DFT results

Q: What does GGA-PBEsol give for a sheet of WTaS2Se2 (uniaxially strained in-plane by +1.6%, normal to a shortest lattice vector)?
A: The density of states within about 0.2 eV of the Fermi level is 0.468 states/eV per atom, the energy relative to the unstrained cell is 2.434 meV/atom and the uniaxial stress, positive in tension is 1.763 N/m.

Q: What does WC give for orthorhombic Cu2CaBaO4 in Amm2?
A: The density of states within about 0.2 eV of the Fermi level is 0.183 states/eV per atom.

Task: estimate the GGA-PBEsol result for orthorhombic Zr4HfN5 in Immm.
Answer: density of states within about 0.2 eV of the Fermi level 0.308 states/eV per atom

Task: estimate the WC result for trigonal BiCuCoAg in P3m1.
Answer: density of states within about 0.2 eV of the Fermi level 0.808 states/eV per atom, mean Fermi velocity 2.477 10⁵ m/s, spin polarisation near the Fermi level -35.97 % and largest spin moment on one atom 0.959 μB

Q: What does WC give for rock-salt SiC in Fm-3m?
A: The density of states within about 0.2 eV of the Fermi level is 0.143 states/eV per atom.

Q: What does DFT-LDA give for orthorhombic Pt3Ru7 in Amm2 (under uniaxial strain of +2.4% in the [001] direction)?
A: The density of states within about 0.2 eV of the Fermi level is 1.032 states/eV per atom.

Q: What does LAK give for monoclinic Pt3TiSi4 in Pm?
A: The density of states within about 0.2 eV of the Fermi level is 0.483 states/eV per atom.

Task: estimate the GGA-PBE result for A15 trimolybdenum silicide in Pm-3n.
Answer: density of states within about 0.2 eV of the Fermi level 0.489 states/eV per atom

Q: What does r2SCAN meta-GGA give for WC-type molybdenum monocarbide?
A: The density of states within about 0.2 eV of the Fermi level is 0.196 states/eV per atom, the mean Fermi velocity is 5.791 10⁵ m/s, the shear modulus (Hill average) is 255.6 GPa, the Young's modulus (Hill average) is 621.5 GPa, the elastic constant C11 is 650.5 GPa and the elastic constant C12 is 219.8 GPa.

Task: estimate the GGA-PBEsol result for orthorhombic Pb2SnSiGe4 in Amm2 (remark: doubtful: the average over energy may be far from the value at the Fermi level itself, and can even change the other way).
Answer: density of states within about 0.2 eV of the Fermi level 0.103 states/eV per atom

Task: estimate the GGA-PBE result for hexagonal ruthenium monosilicide (RuSi) in P-6m2.
Answer: density of states within about 0.2 eV of the Fermi level 0.578 states/eV per atom and mean Fermi velocity 6.487 10⁵ m/s

Q: What does GGA-PBEsol give for monoclinic Sn2Si3C4Ge in Cm (remark: doubtful: it relaxed to a cell whose proportions differ from the given one's by over 8%)?
A: The density of states within about 0.2 eV of the Fermi level is 0.116 states/eV per atom.

Task: estimate the GGA-PBE result for trigonal In3NPAs in P3m1 (under uniaxial strain of +1.5% in the [0001] direction).
Answer: density of states within about 0.2 eV of the Fermi level 0.133 states/eV per atom, energy relative to the unstrained cell 1.592 meV/atom and uniaxial stress, positive in tension 1.583 GPa

Q: What does revTPSS give for WMoN2 in P-3m1 (+2% biaxial strain in the (0001) plane)?
A: The density of states within about 0.2 eV of the Fermi level is 0.431 states/eV per atom and the mean Fermi velocity is 7.255 10⁵ m/s.

Q: What does PBE+D2 give for cubic CuPd2Mn in Fm-3m?
A: The density of states within about 0.2 eV of the Fermi level is 0.256 states/eV per atom, the spin polarisation near the Fermi level is 6.47 % and the largest spin moment on one atom is 3.822 μB.

Task: estimate the r2SCAN meta-GGA result for orthorhombic cuprous selenide (Cu2Se) in Cmcm.
Answer: density of states within about 0.2 eV of the Fermi level 0.037 states/eV per atom

Task: estimate the r2SCAN meta-GGA result for hexagonal CrWP2Cl2 in P-6m2.
Answer: density of states within about 0.2 eV of the Fermi level 0.800 states/eV per atom

Task: estimate the r2SCAN meta-GGA result for CdSiAsCl in P3m1 (remark: doubtful).
Answer: density of states within about 0.2 eV of the Fermi level 0.158 states/eV per atom

Task: estimate the TPSS result for VNiF in R3m (-2.25% biaxial strain in the (0001) plane, other dimensions held).
Answer: density of states within about 0.2 eV of the Fermi level 0.868 states/eV per atom and mean Fermi velocity 2.964 10⁵ m/s

Task: estimate the rev-vdW-DF2 result for La2CoNi in R3m (at 6 GPa).
Answer: density of states within about 0.2 eV of the Fermi level 1.129 states/eV per atom

Task: estimate the r2SCAN meta-GGA result for hexagonal cobalt(II) selenide (CoSe) in P63/mmc.
Answer: density of states within about 0.2 eV of the Fermi level 0.764 states/eV per atom

Task: estimate the GGA-PBEsol result for cubic Pd4LaGd in F-43m ((001) in-plane biaxial strain of -2%) (remark: doubtful).
Answer: density of states within about 0.2 eV of the Fermi level 0.442 states/eV per atom and spin polarisation near the Fermi level -27.72 %

Task: estimate the DFT-LDA result for orthorhombic Cr2PAs in Pmn21 (uniaxially strained by +3% along [010], zero transverse strain).
Answer: density of states within about 0.2 eV of the Fermi level 0.959 states/eV per atom, spin polarisation near the Fermi level 39.81 % and largest spin moment on one atom 1.081 μB

Task: estimate the GGA-PBE result for orthorhombic Nb3HfN4 in Imm2.
Answer: density of states within about 0.2 eV of the Fermi level 0.347 states/eV per atom